DFT results

YbIn3 (space group Pm-3m) by rVV10 => ΔEf -0.34 eV atom⁻¹
olivine Mg2SiO4 by DFT-HSE06 => calculated bandgap 6.70 eV; vs experiment: optical gap 7.5 eV (forsterite, single crystal, onset of absorption, possibly excitonic, band gap may be higher, optical transmission)